{"formula": "otherwise H-covered Si(110)", "case": "band of the torsion of SiH bonded to Si (mixed with the bend of H bonded to two Si; one mode per cell) at the reacting site after the step SiH2Cl* → SiH* + HCl(g) (at two bonded surface atoms (Si-SiH2Cl and Si-H)), 1.3 nm² cell", "xc": "GGA-PBEsol", "remark": "not checked against measurements; the product may have lower forms; rough, from few k-points", "infrared intensity per cell, sum of the two in-plane polarizations [km/mol]": 12}